Simulation summary

SiH4 adsorption on NiSi(111) terminated by both Ni and Si, bearing 1.9 preadsorbed ethylcyclopentadienyl ligands per nm², surface cell area 1.54 nm² by optB88-vdW//rev-vdW-DF2 (remark: the same calculation in rev-vdW-DF2 missed its lab check on clean surfaces; an adsorbed state may be short-lived) => adsorption energy ΔE_ads (exothermic negative) -0.38 eV
Si3H8 on the Si-terminated tetragonal WSi2(112) surface at an initial Cl coverage of 8.0 atoms/nm², surface cell area 1.24 nm² by RPBE//rev-vdW-DF2 (remark: the same calculation in rev-vdW-DF2 missed its lab check on clean surfaces; the surface itself rearranges; the layer rearranges into a lower form than its reference; the layer has a lower arrangement that the search missed; may include a further rebuilding of the surface) => adsorption energy ΔE_ads (exothermic negative) 0.35 eV, ΔΔE_ads vs. clean surface (positive = weaker binding) 0.07 eV
SiCl4 adsorbed on Si-terminated CoSi2(111) precovered with 3.4 (EtCp) per nm², 1.49 nm² cell by r2SCAN+rVV10//rev-vdW-DF2 (remark: the same calculation in rev-vdW-DF2 missed its lab check on clean surfaces; the layer has a lower arrangement that the search missed) => adsorption energy ΔE_ads (exothermic negative) -0.39 eV
MoF6 adsorbed on Mo(321) precovered with 10.8 F per nm², 1.11 nm² cell by optB88-vdW//rev-vdW-DF2 (remark: the same calculation in rev-vdW-DF2 missed its lab check on clean surfaces; it may split as it lands) => adsorption energy ΔE_ads (exothermic negative) -1.03 eV
Ir(acac)3 adsorbed on Ir(111) precovered with 3.1 C2H5 per nm², 1.61 nm² cell, acac: acetylacetonate by optB88-vdW//rev-vdW-DF2 (remark: the same calculation in rev-vdW-DF2 missed its lab check on clean surfaces) => adsorption energy ΔE_ads (exothermic negative) -1.55 eV, ΔΔE_ads vs. clean surface (positive = weaker binding) 0.67 eV
GaEt3 adsorbed on aminated monoclinic HfO2(001), with 3.8 bridging NH2 and 3.8 bridging OH per nm², coverage 0.95 per nm², intact by r2SCAN+rVV10 (remark: not checked against measurements; the surface is metastable, as it has a lower form) => adsorbate binding energy Eb (more negative = stronger binding) -1.28 eV
Ru(Me-amd)2(CO)2 adsorbed on Ru(0001) precovered with 13.2 Al per nm², 1.59 nm² cell, Me-amd: N,N'-dimethylacetamidinate by rev-vdW-DF2 (remark: this method missed its lab check on clean surfaces; the search may have missed a lower arrangement of the layer) => adsorption energy ΔE_ads (exothermic negative) -1.83 eV
RhCl(PF3)2/Rh(100) by rev-vdW-DF2 (remark: this method missed its lab check; a bond is so stretched that an adsorbate may be little more than its pieces; some starts fell apart, so it may be short-lived) => adsorption energy ΔE_ads (exothermic negative) -3.95 eV, formation energy E_f with respect to solid rhodium and gaseous HCl, HF, PH3 and H2 -6.63 eV